According to r2SCAN, an H atom (neighbours Zn at 1.71 Å (which has 3 O), Zn at 2.00 Å (5 O); nearest O at 2.22 and 2.42 Å) with the most spin in its sphere at interstitial H (charge 0; as H on metal; nearest metals Zn at 1.7 Å, Zn at 2.0 Å, Ga at 2.7 Å, Zn at 2.9 Å and In at 3.2 Å) in am-InGaZnO4 (remark: a learned potential made the glass; this form is never the stable one in HSE06) has a net s spin on the atom (in its PAW sphere) of 0.229 electrons.